Task: estimate the PBEsol on r²SCAN geometries result for aluminum diffusing by the vacancy mechanism in iridium(IV) oxide (IrO$_2$) (space group P4$_2$/mnm, No. 136) (on Ir's site, paired with a vacancy of Ir, rich limits set by the pure elements or spontaneous vacancies, ignoring other compounds) (remark: the same calculation in r2SCAN missed its lab check; diffusion in real samples may be far faster).
Answer: diffusion activation energy at the equilibrium vacancy concentration under Ir-rich conditions 7.68 eV and diffusion activation energy at the equilibrium vacancy concentration under O-rich conditions 5.03 eV

Q: What does RPBE + Boltzmann transport with electron-phonon scattering give for LiIrAl$_2$ (space group Fm$\bar{3}$m, No. 225) (remark: the same calculation in r2SCAN missed its lab check on Hall coefficients for a constant mean free path)?
A: The ordinary Hall coefficient for ω$_{cτ}$ ≪ 1 at 295 K (R$_H$ < 0 for electrons) is 0.982 ×10⁻¹⁰ m³/C and the lattice-scattering-limited Hall mobility at 295 K is 9.5 cm2/V·s.

Task: estimate the PBE0-D3(BJ)//ωB97X-D3(BJ) result for gaseous LaMeCl2 (name: dichloro(methyl)lanthanum) (remark: not checked against measurements).
Answer: vertical ionisation energy (VIE) 8.85 eV, AIE 8.04 eV, EA_vert 1.13 eV, electron affinity E(optimized neutral) − E(optimized anion) 1.18 eV and vertical detachment energy (VDE) of the anion 1.30 eV

Task: estimate the PBE0-D3(BJ)//ωB97X-D3(BJ) result for dissociative electron capture by gaseous MoFCl to give MoF⁻ and atomic chlorine (remark: not checked against measurements; a ground state's spin is unsure).
Answer: E$_{th}$ (thermochemical, 0 K) 3.39 eV